Computed values

[r2SCAN+rVV10] CuU3Sb5 (P63/mcm, #193): cell volume per atom = 25 Å³ per atom
[r2SCAN meta-GGA] OsSbS (P21/c, #14): density = 10.21 g/cm3, decomposition energy (negative if stable) = -56 meV/atom, cohesive energy (E_coh) = 4.87 eV/atom [experimental value: density 10.35 g/cm³ (arsenopyrite type, 298 K, X-ray density)]
[r2SCAN meta-GGA] tetragonal TaYBa2O6: formation enthalpy = -3.5 eV/atom
[r2SCAN meta-GGA] PbHgBa (P63mc, #186): cell volume per atom = 34 Å³ per atom
[r2SCANh] YNaCl4 (P2/c, #13): total magnetic moment per atom = 0.0 μB/atom
[r2SCAN meta-GGA] PdAg2Cl5 (P-1, #2): cell volume per atom = 25 Å³ per atom
[PBE force theorem, Monte Carlo] Co6Ni (R-3), transition: Curie: TC (magnetic force theorem) = 1311 K
[r2SCAN meta-GGA] LiGeBO3 (P-1, #2): total magnetic moment per atom = 0.0 μB/atom
[r2SCAN+U] double perovskite NbCrSr2O6: formation enthalpy = -3.1 eV/atom
[r2SCAN meta-GGA] ReTiLaKO6 (C2/m, #12): highest magnetic moment on any atom = 1.20 Bohr magnetons, magnetisation μ0M = 0.00 T, FM stabilisation energy against the most favourable competing order = -144 meV per magnetic atom
[r2SCAN linear response] TcVF6 (R-3, #148), transition: Curie: Curie-Weiss temperature from linear response = -380 K, spin-wave bandwidth (linear response) = 81 meV
[r2SCAN meta-GGA] CaPdH2 (Cmcm): total magnetic moment per atom = 0.0 μB/atom